{"formula": "reaction AlH3(N(CH3)3)* → AlH2(N(CH3)3)* + H* on Al/Ir-terminated IrAl(110) precovered with 2.9 PF3 per nm²", "case": "1.02 nm² cell", "xc": "rev-vdW-DF2", "remark": "this method missed its lab check on clean surfaces' barriers; a bond is so stretched that an adsorbate may be little more than its pieces; it may split as it lands", "intrinsic activation energy of the surface step, from the adsorbed reactant [eV]": 0.19}
{"formula": "Cl atom transfer from adsorbed AlCl3 to the Al-terminated NiAl(100) surface, leaving AlCl2*", "xc": "RPBE//rev-vdW-DF2", "intrinsic activation energy of the surface step, from the adsorbed reactant [eV]": 0.24, "ETS − E(gas-phase reactant) [eV]": -1.64}